Simulation summary

r²SCAN+U predicts that GeV2O4F2 in #62 has a shortest Ge–O distance of 1.74 Å and a shortest V–F distance of 1.94 Å.